r2SCAN meta-GGA predicts that MgTeO4 in P2_1/c has an elastic constant (C11) of 235 GPa, an elastic constant (C12) of 94.6 GPa, an elastic constant (C13) of 89.5 GPa, an elastic constant (C22) of 208 GPa, an elastic constant (C23) of 108 GPa and an elastic constant (C33) of 327 GPa.
r2SCAN+rVV10 gives Al2Te5 in Cmc2_1 a hole mass (along a) of 0.31 m_e, a hole mass (along c) of 0.91 m_e and a hole mass (along b) of 2.3 m_e.
r2SCAN+rVV10 gives RbHgBrCl2 in Cmcm a mean Bader basin volume (Rb) of 26.6 Å³, a mean Bader basin volume (Hg) of 22.1 Å³, a mean Bader basin volume (Br) of 36.0 Å³ and a mean Bader basin volume (Cl) of 33.2 Å³.
r2SCAN+rVV10 gives Na2EuZnSb2 in Pmc2_1 a sizes of spin moments (with spin-orbit coupling, Eu) of 6.82 μB and a net spin moment (with spin-orbit coupling) of 6.96 μB per formula unit.
r2SCAN meta-GGA gives Pd4Cu5Au in P4/mmm a formation energy of -0.12 eV/atom.
r2SCAN meta-GGA predicts that AgBi2F8 in C2/m has a magnetic moment of 0.00 μB/atom.
r2SCAN meta-GGA predicts that CoRh3Sb4 in Pm has a states at the Fermi level per eV per atom of its element (Co 3d) of 0.62, a states at the Fermi level per eV per atom of its element (Rh 4d) of 0.40, a states at the Fermi level per eV per atom of its element (Sb 5s) of 0.036 and a states at the Fermi level per eV per atom of its element (Sb 5p) of 0.26.
r2SCAN+U+rVV10 predicts that Hg3MnO2F6 in P-3m1 has a nearest neighbours (Mn–F) of 1.81 Å and a nearest neighbours (Hg–O) of 2.05 Å.
r2SCAN meta-GGA predicts that Sr11Ru10O33 in P-1 has an elastic constant (C24) of -11.5 GPa, an elastic constant (C25) of -3.9 GPa, an elastic constant (C26) of -2.2 GPa, an elastic constant (C34) of 5.7 GPa, an elastic constant (C35) of 13.4 GPa and an elastic constant (C36) of 4.4 GPa.
r2SCAN meta-GGA predicts that SrAg3Al3 in P2_1/m has a unscreened plasma energy of free electrons of 3.82 eV, a least unscreened plasma energy over polarisations of 3.24 eV, a lowest plasmon of 10.91 eV, a plasmonic quality −ε1/ε2 at 633 nm of 0.44, a sunlight absorbed by an opaque piece of 32 % and a daylight through a 10 nm film of 21 %.
r2SCAN shifted to the HSE06 gap + spin-orbit coupling gives Na2BiSbS4 in P2/m a refractive index at long wavelengths of 3.06, an electronic permittivity of 9.35, a refractive index at 589 nm of 3.78, a birefringence at long wavelengths of 0.311, a birefringence at 589 nm of 0.818 and an onset of direct absorption at 1 per μm of 1.71 eV.
r2SCAN meta-GGA gives K3GdGe3O8(OH)2 in Pnma an electron density of states mass of 0.33 m_e, an effective density of conduction states at 300 K of 4.9e+18 per cm³, a distance to the next conduction band of its spin of 0.68 eV, a distance to the conduction bottom of the other spin of 0.05 eV, a hole mass of 2.9 m_e and a hole density of states mass of 4.9 m_e.
r2SCAN meta-GGA predicts that Ba2Zn5Ga3 in P-4m2 (remark: metallic, and in good metals electrons carry most of the heat) has a bulk over shear modulus of 2.04, a longitudinal sound speed of 3.71 km/s, a transverse sound speed of 2.02 km/s, a mean sound speed of 2.25 km/s, a Debye temperature of 240 K and a minimum lattice thermal conductivity of 0.55 W/(m K).
r2SCAN meta-GGA predicts that Sc4C2P in Cmcm has a states at the Fermi level of 0.16 per eV per atom.
r2SCAN meta-GGA predicts that Mg2Cu2In in P4/mbm has a shear modulus of 37.7 GPa, a Young's modulus of 96.1 GPa, a Poisson ratio of 0.27, a density of 5.62 g/cm³, a hydrostatic bulk modulus of 69.2 GPa and a universal anisotropy index of 1.1.
r2SCAN meta-GGA gives Pd3CuAu in C2/c an electrons per atom (filled shells, Pd 4d) of 9.4, a band centre from the Fermi level (filled shells, Pd 4d) of -2.29 eV, an electrons per atom (filled shells, Cu 3d) of 9.8, a band centre from the Fermi level (filled shells, Cu 3d) of -1.87 eV, an electrons per atom (filled shells, Au 5d) of 9.7 and a band centre from the Fermi level (filled shells, Au 5d) of -4.16 eV.